Computed values

vdW-DF gives CaAu5 (space group F-43m) (-3% biaxial strain in the (111) plane, other dimensions held) a density of states within about 0.2 eV of the Fermi level of 0.323 states/eV per atom.

PBEsol predicts that VTaHfC3 (space group P3m1) has a density of states within about 0.2 eV of the Fermi level of 0.279 states/eV per atom, a Drude plasma energy (mean over directions) of 3.835 eV, a Drude plasma energy (in the basal plane) of 3.947 eV, a Drude plasma energy (along c) of 3.602 eV, a resistivity times mean free path, ρλ (mean over directions) of 16.89 10⁻¹⁶ Ω m² and a resistivity times mean free path, ρλ (in the basal plane) of 15.74 10⁻¹⁶ Ω m².

LDA predicts that SnSi3CGe3 (space group Pmm2) (biaxially strained by -2.4% in the (001) plane) has a density of states within about 0.2 eV of the Fermi level of 0.144 states/eV per atom.

r²SCAN predicts that hexagonal molybdenum phosphide (uniaxially strained by +0.8% along [0001]) has a density of states within about 0.2 eV of the Fermi level of 0.372 states/eV per atom, a mean Fermi velocity of 6.394 10⁵ m/s, an energy relative to the unstrained cell of 1.157 meV/atom and a uniaxial stress, positive in tension of 3.237 GPa.